First-principles data

Task: estimate the r²SCAN with semicore states result for a Ga atom (bonded to 4 O at 1.82 to 1.87 Å) (the higher in coupling of 2 such) in amorphous InGaZnO4 of low density (5.53 g/cm³) (defect-free, quenched sample 8) (remark: such values missed their lab check; a learned potential made the glass).
Answer: quadrupole interaction constant C_Q of the ⁷¹Ga nucleus 16.3 MHz